First-principles data

1. Cd2Zn3Te5 [Cm, No. 8], Al-for-Cd substitution (AlCd) (site 2 of 2), 1/6 substitution: DFT (LDA) (remark: doubtful: it includes the strain energy of another functional's geometry) ΔE_sub 1.0 eV